Computed values

We ran HSE06 + SOC on the interface of AlxGa1−xSb (x = 0.1875) with InAs1−xSbx (x = 0.125), coherently strained to (110)-oriented GaSb and found that its electron barrier from the first layer into the second is -1.03 eV, its hole barrier from the first layer into the second is 0.378 eV, its theoretical first layer's gap is 0.802 eV and its theoretical second layer's gap is 0.147 eV. We ran r²SCAN+rVV10 with HSE06 band edges on Fm-3m ZrO2(110) on P-43n Ag3PO4(110) and found that its valence offset (film less substrate) is -0.448 eV and its conduction offset (film less substrate) is 2.78 eV. When Cs2S3(010)/InTaO4(110) is calculated with r²SCAN+rVV10, the work of separation is 0.623 J/m², the shortest distance across is 2.53 Å and the interface dipole is -1.69 eV. We ran r2SCAN on trigonal V6C5 and found that its bulk modulus is 250 GPa. When NdS(100)/Bi2O2Se(103) is calculated with r²SCAN+rVV10 (remark: this method failed a lab check: work of separation), the work of separation is 1.40 J/m². When the BeTe(110)/Bi12SiO20(110) heterojunction is calculated with r²SCAN+rVV10 with HSE06 band edges, the valence offset (film less substrate) is 1.80 eV and the conduction offset (film less substrate) is 0.818 eV. We ran r²SCAN+rVV10 with HSE06 band edges on LaNbO4(010) contacted by WSi2(110), lattice match 2 (remark: this method failed a lab check: a barrier's change between two metals on one substrate) and found that its electron barrier is 0.733 eV and its hole barrier is 4.53 eV. We ran r²SCAN+rVV10 with HSE06 band edges on SnSe(010) [Cmcm] contacted by MoP(10-11) (remark: this method failed a lab check: a barrier's change between two metals on one substrate) and found that its electron barrier is -0.300 eV and its hole barrier is 0.790 eV. We ran r²SCAN+rVV10 on Fm-3m SrS(100) on Fm-3m PbSe(100) and found that its work of separation is 0.898 J/m², its shortest distance across is 3.04 Å and its interface dipole is -1.02 eV. When a vertical SnSb2Te4/TiNBr heterostructure of monolayers is calculated with r²SCAN+rVV10 with HSE06 band edges (remark: unreliable, as it has next to no gap), the electron barrier from the lower sheet into the upper is 0.251 eV. When the 4H-SiC/a-GaTaO4 interface is calculated with r²SCAN with hybrid band edges (remark: a learned potential made the glass), the hole barrier is 2.54 eV. When the interface of InxGa1−xSb (x = 0.4375) with InxAl1−xSb (x = 0.375), coherently strained to (110)-oriented In0.375Al0.625Sb is calculated with HSE06 + SOC, the electron barrier from the first layer into the second is 0.734 eV, the hole barrier from the first layer into the second is 0.275 eV, the theoretical first layer's gap is 0.216 eV and the theoretical second layer's gap is 1.23 eV. When Ti(0001)/Pt2Si3(0001), lattice match 2 is calculated with r²SCAN+rVV10, the work of separation is 3.93 J/m², the shortest distance across is 2.40 Å and the contact potential is 0.305 eV. We ran r²SCAN+rVV10 with HSE06 band edges on the SrCO3(100)/Ge2ON2(100) heterojunction, lattice match 3 and found that its valence offset (film less substrate) is 0.625 eV and its conduction offset (film less substrate) is 2.57 eV. We ran r²SCAN+rVV10 on Fm-3m Al(110) on P-3m1 HfTe2(0001) and found that its work of separation is 0.509 J/m², its shortest distance across is 2.81 Å and its contact potential is -0.790 eV. When MoO3(100)/KLaS2(10-14) is calculated with r²SCAN+rVV10, the work of separation is 0.403 J/m², the shortest distance across is 2.62 Å and the interface dipole is 1.58 eV.